Q: What does TM give for the Ti<sub>In</sub> defect in AgCd<sub>2</sub>InS<sub>4</sub> (space group I-42m) (on 1 of 5 sublattice sites) (remark: doubtful: the moment doesn't fit the electron count, so bands are partly filled on this k-mesh)?
A: The total magnetic moment per cell is 0.749 μB and the highest spin moment of any atom is 0.638 μB.

Q: What does DFT-r2SCAN give for a neutral H interstitial in ZnSiO3 (space group R32) (40-atom cell, from the pure elements)?
A: The E<sub>form</sub> is 3.93 eV.

Q: What does DFT-r2SCAN give for the neutral As<sub>i</sub> defect in Al<sub>5</sub>As<sub>5</sub>InP (space group P3m1) (48-site supercell, all Δμ = 0 relative to the elemental phases)?
A: The E<sub>form</sub> is 3.32 eV.

Task: estimate the PBEsol+D3(BJ) result for Ca<sub>2</sub>FP(100) surface (space group Pmmn) (9.6 Å thick).
Answer: work function 3.24 eV